{"compound": "ZnScAlSe3Te", "space_group": "P1, #1", "method": "r2SCAN", "mean electron mass [m_e]": 0.56}
{"compound": "IrRu", "space_group": "R-3m, #166", "method": "HISS+SOC", "calculated band gap [eV]": 0.00}
{"compound": "strontium stannate", "space_group": "Imma, #74", "system": "under +0.75% shear between [010] and [100]", "method": "vdW-DF-cx", "energy relative to the unstrained cell [meV/atom]": 0.081, "shear stress [GPa]": 0.240}
{"compound": "CoNi2InSb", "space_group": "P3m1", "method": "PBEsol", "elastic constant C33 [GPa]": 248.3, "elastic constant C44 [GPa]": 56.63, "Drude plasma energy (mean over directions) [eV]": 4.546, "Drude plasma energy (in the basal plane) [eV]": 5.251, "Drude plasma energy (along c) [eV]": 2.618, "resistivity times mean free path, ρλ (mean over directions) [10⁻¹⁶ Ω m²]": 9.723}
{"compound": "Ba2CuAu", "space_group": "P63/mmc, #194", "system": "under uniaxial strain of +1.5% in the [1-100] direction", "method": "CHGNet 0.3.0 (machine-learned potential)", "remark": "without LO-TO splitting", "top optical phonon [cm-1]": 112}
{"compound": "ScZn2", "space_group": "Cmmm, #65", "method": "PET-MAD-S 1.6 (machine-learned potential)", "energy relative to the P6/mmm structure [meV/atom]": 1.61}
{"compound": "molybdenum mononitride", "space_group": "Pnma, #62", "method": "PBEsol", "density of states within about 0.4 eV of the Fermi level [states/eV per atom]": 0.420}
{"compound": "Sr2SnSe3", "space_group": "P-3m1, #164", "method": "PBEsol", "hole mass (harmonic mean over directions) [m_e]": 0.439, "shear modulus (Hill average) [GPa]": 27.93, "Young's modulus (Hill average) [GPa]": 70.29, "elastic constant C11 [GPa]": 82.20, "elastic constant C12 [GPa]": 24.72}
{"compound": "NiCu2In4", "space_group": "R-3m", "method": "HSE06", "energy of formation [eV/atom]": -0.02}
{"compound": "SrCaO2", "space_group": "I41/amd, #141", "method": "rigid-ion Morse (force field)", "shear modulus (Hill average) [GPa]": 51.07, "Young's modulus (Hill average) [GPa]": 129.6, "elastic constant C11 [GPa]": 204.2, "elastic constant C12 [GPa]": 34.54, "elastic constant C13 [GPa]": 36.81, "elastic constant C33 [GPa]": 214.2}
{"compound": "In3Ga4P6As", "space_group": "R3m, #160", "method": "PET-OMat-S (machine-learned potential)", "lowest optical phonon at the zone centre (negative if imaginary) [cm⁻¹]": 33.77}
{"compound": "AlB4N4P", "space_group": "R3m, #160", "system": "under +3.6% shear between [11-20] and [1-100]", "method": "rev-vdW-DF2", "density of states within about 0.2 eV of the Fermi level [states/eV per atom]": 0.028}
{"compound": "Ga2AlP3", "space_group": "I-4m2", "method": "GFN1-xTB (tight binding)", "volume [Å³/atom]": 22.1}
{"compound": "Pb2MgSnS4", "space_group": "P2/m", "method": "PET-OMAD-S (machine-learned potential)", "energy of formation [eV/atom]": -0.72}
{"compound": "MgRh5", "space_group": "P-62m, #189", "method": "r2SCAN+D3(BJ)", "density of states within about 0.2 eV of the Fermi level [states/eV per atom]": 1.104}
{"compound": "HfIr2Ga", "space_group": "I4/mmm, #139", "system": "(001) biaxial strain, ε = -1.6%", "method": "PET-OMat-S (machine-learned potential)", "volume [Å³/atom]": 15.6}